Simulation summary

Formula, System, Theory, Remark, Result
H2* dissociation to 2 H* on Rh(211) pre-covered with 15.0 H atoms/nm², 1.07 nm² surface supercell, harmonic transition-state theory on RPBE//rev-vdW-DF2, "a pose with a barely broken bond is lower; an adsorbed state may be short-lived; only a state on top of the layer, and a chemisorbed one may have been missed; it may split as it lands; getting through the layer probably has a higher barrier", decadic logarithm of the forward rate coefficient in s⁻¹ at 200 °C 8.7; decadic logarithm of the forward rate coefficient in s⁻¹ at 300 °C 8.9; decadic logarithm of the forward rate coefficient in s⁻¹ at 400 °C 9.0
CNH2* → NH2* + C* on Mo(111), -, harmonic transition-state theory on r2SCAN+rVV10//rev-vdW-DF2, the same calculation in rev-vdW-DF2 missed its lab check on barriers, decadic logarithm of the forward rate coefficient in s⁻¹ at 200 °C 4.1; decadic logarithm of the forward rate coefficient in s⁻¹ at 300 °C 5.8; decadic logarithm of the forward rate coefficient in s⁻¹ at 400 °C 7.0
CHCC* → CHC* + C* on Ru(10-11), -, harmonic transition-state theory on RPBE//rev-vdW-DF2, -, "decadic logarithm of the forward rate coefficient in s⁻¹ at 200 °C 3.2; decadic logarithm of the forward rate coefficient in s⁻¹ at 300 °C 4.9; decadic logarithm of the forward rate coefficient in s⁻¹ at 400 °C 6.1; log10(k_rev/s⁻¹) at 300 °C, per site at unit coverages -2.3"
the reaction cyclo[C(CHCH)CHCHCHCH]* → cyclo[C(CHC)CHCHCHCH]* + H* on Ir(111), -, harmonic transition-state theory on optB88-vdW//rev-vdW-DF2, the same calculation in rev-vdW-DF2 missed its lab check on barriers, "decadic logarithm of the forward rate coefficient in s⁻¹ at 200 °C 8.0; decadic logarithm of the forward rate coefficient in s⁻¹ at 300 °C 8.9; decadic logarithm of the forward rate coefficient in s⁻¹ at 400 °C 9.6; log10(k_rev/s⁻¹) at 300 °C, per site at unit coverages 8.6"
surface decomposition of HCN* to CH* + N* on the Si termination of TiSi2(111) in the C54 phase, -, harmonic transition-state theory on RPBE//rev-vdW-DF2, -, "decadic logarithm of the forward rate coefficient in s⁻¹ at 200 °C 2.4; decadic logarithm of the forward rate coefficient in s⁻¹ at 300 °C 4.4; decadic logarithm of the forward rate coefficient in s⁻¹ at 400 °C 5.7; log10(k_rev/s⁻¹) at 300 °C, per site at unit coverages -3.4; common logarithm of the reaction probability per molecule striking the surface from the gas at 300 °C -6.8"